Calculated properties

| Compound | Space group | Theory | Remark | Result |
|---|---|---|---|---|
| tetragonal Zn3BeS4 | No. 121 | GLLB-SC | - | directional harmonic mean hole mass ⟨1/mh*⟩⁻¹ 0.463 m₀ |
| tetragonal Sn2HgBeAs4 | No. 82 | AK13 | - | directional harmonic mean hole mass ⟨1/mh*⟩⁻¹ 0.100 m₀ |
| monoclinic Bi3AgO6 | No. 10 | DFT (PBEsol) | - | directional harmonic mean hole mass ⟨1/mh*⟩⁻¹ 2.541 m₀; shear modulus (VRH average) 31.36 GPa; Young's modulus E in the Hill approximation 84.03 GPa; ν (Hill average) 0.340; polycrystalline longitudinal elastic wave velocity vl 3.755 km/s |
| monoclinic KRbAs2F8 | No. 5 | r2SCAN meta-GGA | doubtful | directional harmonic mean hole mass ⟨1/mh*⟩⁻¹ 7.207 m₀ |
| CaSnSeO6 | P312 | r2SCAN meta-GGA | - | directional harmonic mean hole mass ⟨1/mh*⟩⁻¹ 3.959 m₀ |
| tetragonal MgCaSi2P4 | No. 82 | r2SCAN meta-GGA | - | directional harmonic mean hole mass ⟨1/mh*⟩⁻¹ 0.507 m₀; maximum zone-centre phonon frequency ω_max of the modelled cell 509.6 cm^-1 |
| trigonal RuInNaH6 | No. 149 | DFT (PBEsol) | - | directional harmonic mean hole mass ⟨1/mh*⟩⁻¹ 1.785 m₀; shear modulus (VRH average) 16.35 GPa; Young's modulus E in the Hill approximation 43.38 GPa; elastic stiffness coefficient c11 121.8 GPa; elastic stiffness coefficient c12 63.65 GPa |
| orthorhombic ordered Ba0.75Ca0.25S | No. 65 | MS0 | - | directional harmonic mean hole mass ⟨1/mh*⟩⁻¹ 0.629 m₀ |
| monoclinic SnPb2MgSe3S | No. 6 | HSE06 hybrid DFT | doubtful: the gap is so narrow that the bands may be inverted | directional harmonic mean hole mass ⟨1/mh*⟩⁻¹ 0.121 m₀ |
| rhombohedral Sc3LuO6 | No. 146 | r2SCAN meta-GGA | doubtful | directional harmonic mean hole mass ⟨1/mh*⟩⁻¹ 2.003 m₀ |
| orthorhombic CdK2FCl3 | No. 71 | HSE06 hybrid DFT | doubtful | directional harmonic mean hole mass ⟨1/mh*⟩⁻¹ 1.583 m₀ |
| orthorhombic TlLaOSe2 | No. 39 | r2SCAN meta-GGA | - | directional harmonic mean hole mass ⟨1/mh*⟩⁻¹ 0.629 m₀ |
| CaAgGaTe3 | Cm | DFT-LDA | doubtful: the gap is so narrow that the bands may be inverted | directional harmonic mean hole mass ⟨1/mh*⟩⁻¹ 0.435 m₀ |
| ScInAl2N4 | R-3m | r2SCAN meta-GGA | - | directional harmonic mean hole mass ⟨1/mh*⟩⁻¹ 0.696 m₀ |
| CaZrTeO6 | P312 | TPSS | doubtful | directional harmonic mean hole mass ⟨1/mh*⟩⁻¹ 5.667 m₀ |
| trigonal Sn3TiSSe7 | No. 156 | SCAN | - | directional harmonic mean hole mass ⟨1/mh*⟩⁻¹ 0.199 m₀ |
| monoclinic Sn2Ge2Se3Te | No. 6 | DFT-LDA | - | directional harmonic mean hole mass ⟨1/mh*⟩⁻¹ 0.310 m₀ |
| Ca2PtO4 | Pbam | TASK | doubtful | directional harmonic mean hole mass ⟨1/mh*⟩⁻¹ 2.094 m₀ |
| BaMgN12 | F222 | DFT-LDA | doubtful | directional harmonic mean hole mass ⟨1/mh*⟩⁻¹ 1.784 m₀ |
| orthorhombic RbCs3C4N4 | No. 42 | N12 | doubtful | directional harmonic mean hole mass ⟨1/mh*⟩⁻¹ 3.006 m₀ |
| tetragonal PbAgTeF | No. 129 | r2SCAN meta-GGA | doubtful | directional harmonic mean hole mass ⟨1/mh*⟩⁻¹ 0.695 m₀ |
| tetragonal BeK2O2 | No. 139 | DFT (PBEsol) | doubtful | directional harmonic mean hole mass ⟨1/mh*⟩⁻¹ 2.441 m₀ |
| AgCuZnSiSe4 | I-4 | DFT (PBEsol) | doubtful: the gap is so narrow that the bands may be inverted | directional harmonic mean hole mass ⟨1/mh*⟩⁻¹ 0.137 m₀ |
| monoclinic Ge2O3 | No. 14 | BLYP | - | directional harmonic mean hole mass ⟨1/mh*⟩⁻¹ 1.806 m₀ |